DFT results

Within r²SCAN+U, LaCrTaO6 (P-31c) is found to have a Ta 5d PDOS per atom integrated over occupied states of 2.3, an occupied Ta 5d band center relative to the valence band maximum of -4.27 eV, an O 2p PDOS per atom integrated over occupied states of 4.8 and an occupied O 2p band center relative to the valence band maximum of -2.84 eV.
B₂O₁₆PtS₄ (P1̄) was studied in r²SCAN+rVV10, where its O 2p PDOS per atom integrated over occupied states equals 4.6 and its occupied O 2p band center relative to the valence band maximum equals -4.70 eV.
Within r²SCAN+rVV10, C5H10Cl3MoO2 (P-1) is found to have an O 2p PDOS per atom integrated over occupied states of 4.4, an occupied O 2p band center relative to the valence band maximum of -4.90 eV, a Cl 3p PDOS per atom integrated over occupied states of 5.4 and an occupied Cl 3p band center relative to the valence band maximum of -2.74 eV.
CoHfO₆Sr₂ (Fm3̄m) was studied in r²SCAN+U, where its Co 3d PDOS per atom integrated over occupied states equals 6.9, its occupied Co 3d band center relative to the valence band maximum equals -3.81 eV, its Hf 5d PDOS per atom integrated over occupied states equals 1.9, its occupied Hf 5d band center relative to the valence band maximum equals -3.26 eV, its O 2p PDOS per atom integrated over occupied states equals 5.1 and its occupied O 2p band center relative to the valence band maximum equals -2.27 eV.
Within r2SCAN meta-GGA, Fe₄GaV (Cmmm) is found to have a Ga 4p PDOS per atom integrated over occupied states of 2.9 and a DOS-weighted average of E − E_F over occupied Ga 4p states of -3.71 eV.
Within r²SCAN+rVV10, C₁₁H₁₈Cl₃N₂NbO₂ (P1̄) is found to have a N 2p PDOS per atom integrated over occupied states of 3.1, an occupied N 2p band center relative to the valence band maximum of -5.05 eV, a H 1s PDOS per atom integrated over occupied states of 0.6, an occupied H 1s band center relative to the valence band maximum of -6.22 eV, a Nb 4d PDOS per atom integrated over occupied states of 3.2 and an occupied Nb 4d band center relative to the valence band maximum of -3.97 eV.
BiNiTe (P3m1) was studied in r²SCAN+rVV10, where its Bi 6s PDOS per atom integrated over occupied states equals 1.9, its DOS-weighted average of E − E_F over occupied Bi 6s states equals -10.94 eV, its Bi 6p PDOS per atom integrated over occupied states equals 3.1, its DOS-weighted average of E − E_F over occupied Bi 6p states equals -3.00 eV, its Ni 3d PDOS per atom integrated over occupied states equals 8.9 and its DOS-weighted average of E − E_F over occupied Ni 3d states equals -2.11 eV.
AlBa₂O₆Te (R3̄m) was studied in r2SCAN meta-GGA, where its Te 5p PDOS per atom integrated over occupied states equals 1.4, its occupied Te 5p band center relative to the valence band maximum equals -6.57 eV, its O 2p PDOS per atom integrated over occupied states equals 5.1 and its occupied O 2p band center relative to the valence band maximum equals -3.59 eV.